Calculated properties

Task: estimate the DFT (PBEsol) result for H migration along the hcp Ti (11-21)[1-100] symmetric tilt GB (remark: the same calculation in r2SCAN missed its lab check).
Answer: E(substitutional H) − E(most stable H state there) 1.16 eV and energy of the H interstitial relative to the lowest-energy H configuration there 0.00 eV